formula & symmetry & case & experiment & functional & remark & result \\
\hline
Ti2NbV2Fe & C2/m, No. 12 & - & - & RPA@r2SCAN & - & formation energy from the elements 0.0 eV per atom \\
NbRh2Al & P4/mmm, No. 123 & - & - & DFT (LDA) & - & computed energy gap 0.0 eV \\
MgTiZr2C & P4/mmm & - & - & DFT-PBEsol & - & average DOS within approximately ±0.2 eV of the Fermi level 0.631 states/eV per atom; G_Hill 88.19 GPa; polycrystalline Young's modulus (Hill) 215.9 GPa; C11 290.6 GPa; C12 46.56 GPa; C13 62.35 GPa \\
ZnCd3O2S2 & C2 & - & - & r2SCAN+D3(BJ) & - & atomic volume 19 Å3/atom \\
Li2AlBSe4 & I-4 & - & - & DFT-r2SCAN & - & computed lowest direct bandgap 3.051 eV \\
TiNbVBi & I4/mmm, No. 139 & - & - & DFT-PBEsol & - & minimum optical phonon frequency ω_min at the Γ point (imaginary modes negative) 73.20 cm-1 \\
hexagonal MnCoGe & - & - & - & HSE03 & - & computed energy gap 0.0 eV \\
LiRhSSe & R3m, No. 160 & - & - & DFT (LDA) & - & atomic volume 17 Å3/atom \\
zinc-blende AlP & - & -1% axial strain in the [110] direction & unstrained AlP (cubic, F-43m): density 2.4 g/cm³ (300 K) & DFT-r2SCAN & - & ρ 2.361 g cm⁻³; mean distance to the closest neighbouring atom 2.362 Å; d_min(P–first shell) 2.362 Å; distance from P to its farthest first-shell neighbor 2.369 Å; average Poisson strain 0.245 % \\
VCo3Se4 & P-43m & - & - & PET-OMat-S (machine-learned potential) & without LO-TO splitting & highest Γ-point phonon frequency 327 cm-1 \\
NbP2 & Immm, No. 71 & - & - & WC & - & atomic volume 16 Å3/atom \\
Ta2Ti3Mn & R-3m, No. 166 & - & - & r2SCAN+rVV10 & - & formation energy from the elements 0.0 eV per atom \\
La3FeRu2Co6 & C2/m, No. 12 & - & - & SevenNet-0 (machine-learned potential) & - & G_Hill 26.00 GPa; polycrystalline Young's modulus (Hill) 71.57 GPa; maximum zone-centre vibrational frequency of the computational cell 256.9 cm-1; ΔH_mix relative to LaRuCo2 (R-3m) and LaFeCo2 (R-3m) -15.75 meV per atom; polycrystalline Poisson's ratio ν (Hill average) 0.376; longitudinal wave velocity of the polycrystalline aggregate 4.083 km/s \\
Mn2AlGe & I4mm, No. 107 & - & - & DFT-PBEsol & - & average v_F 2.030 10⁵ m/s \\
V5Si & R-3m, No. 166 & - & - & SevenNet-0 (machine-learned potential) & - & bulk modulus K 167 GPa \\
YNiHgGe2 & I-4m2, No. 119 & biaxially strained by +2.25% in the (001) plane, cell otherwise fixed & - & r2SCAN-L & - & average DOS within approximately ±0.2 eV of the Fermi level 0.287 states/eV per atom; elastic strain energy 9.805 meV per atom; average in-plane stress (σ_xx + σ_yy)/2 (tensile > 0) 3.918 GPa \\